DFT results

[LDA] CsNbO3 (cesium niobate) (R3m, no. 160): lowest optical phonon at the zone centre (negative if imaginary) = 163.2 cm⁻¹, mean electronic relative permittivity = 5.349, long-wavelength refractive index (mean over directions) = 2.313, birefringence (extraordinary less ordinary index) = -0.160